When PdSSn (Pca2_1) (600 K) is calculated with r²SCAN, the frequency at 50% cumulative lattice thermal conductivity for 100 nm grains is 61 1/cm and the frequency at 90% cumulative lattice thermal conductivity for 100 nm grains is 107 1/cm.

When Ta3Ga2 (P4/mbm) is calculated with r²SCAN with spin–orbit coupling (remark: The undoped crystal's own electrons and holes change the coefficient by 10 μV/K or more up to 10²¹ per cm³ at 300 K, up to 10²¹ at 600 K and up to 10²¹ at 900 K, and the second set's often at heavier doping and lower temperature too. Those values hang on the overlap, and on giving electrons and holes the same relaxation time. HSE06 gives these bands no gap), the undoped conductivity σ divided by scattering time τ at 300 K is 280 ×10¹⁸ per Ω m s, the undoped conductivity σ divided by scattering time τ at 600 K is 270 ×10¹⁸ per Ω m s and the undoped conductivity σ divided by scattering time τ at 900 K is 270 ×10¹⁸ per Ω m s.